Calculated properties

* c-elemental silicon, As substitutional next to an As substitutional, total spin moment of 0 μB in the +2 charge state and 1 μB in the +1 charge state: DD-r²SCAN (remark: the pair isn't bound at some charges; such values missed their lab check) full width at half maximum of the emission band at 0 K for electron capture at charge +2 0.13 eV, free-to-bound emission linewidth at 0 K (hole capture in charge state +1) 0.17 eV